First-principles data

cubic niobium ruthenium carbide (NbRu3C) in Pm-3m, No. 221 | r2SCAN meta-GGA | net magnetic moment μ: 0.00 μB/atom
cubic zinc manganese selenide (Zn3MnSe4) in P-43m, No. 215 | r²SCAN+rVV10 | enthalpy of formation: -0.83 eV per atom
RbMn2Te4 in P2/m | r²SCAN+DMFT at 600 K with a fixed double counting, paramagnetic, with an assumed rate for phonons | electrical resistivity at 600 K from dynamical mean-field theory: 297 micro-ohm cm
tetragonal calcium magnesium selenide (Ca3MgSe4) in P4/mmm, No. 123, (110) face | r2SCAN meta-GGA | surface energy γ: 0.39 J/m^2